r²SCAN+rVV10 gives the etch step (*Ge)(*GeH)2GeCl + HF(g) → (*Ge)(*GeH)GeClF + *GeH2 (HF breaking the Ge-Ge chain bond) on Ge(110), with one H on each top Ge atom (1.36 nm² cell) a Ge-F distance at the transition state (a bond that the reaction forms) of 2.02 Å, a Ge-H distance at the transition state (a bond that the reaction forms) of 1.68 Å, a scissile F–H bond length in the transition structure of 1.33 Å, a scissile Ge–Ge bond length in the transition-state geometry of 2.99 Å and a ν_imag(TS) (lower bound) of 739 cm-1.